Calculated properties

optB88-vdW gives MgIrRhAl (space group F-43m) (+3% biaxial strain in the (001) plane) a density of states N(E) averaged over approximately E_F ± 0.2 eV of 0.296 states/eV per atom, a mean magnitude of the group velocity on the Fermi surface of 8.472 10⁵ m/s, an elastic strain energy of 23.82 meV/atom and a mean in-plane normal stress in the tension-positive convention of 8.546 GPa.

r2SCAN0 gives CrLiRb2I6 (space group P-3m1) a net magnetic moment μ of 0.30 μB per atom.

HSE predicts that RhCuPt3 (space group I4mm) (remark: doubtful: it includes the strain energy of another functional's geometry) has a formation energy of -0.05 eV/atom.

PET-OMat-S (machine-learned potential) predicts that Ca2H3Br (space group P-3m1) (+1.6% uniaxial strain along [0001]) has an atomic volume of 15.5 Å³ per atom.